Computed values

Q: What does PBEsol give for the (10-10) surface of ScGaN2 (R-3m) (4.5 Å film)?
A: The E_surf is 2.3 J/m^2.

Task: estimate the WC result for the (100) surface of YRu2Ge2 (I4/mmm) (8.4 Å film) (remark: doubtful: it includes the strain energy of another functional's geometry).
Answer: E_surf 2.1 J/m^2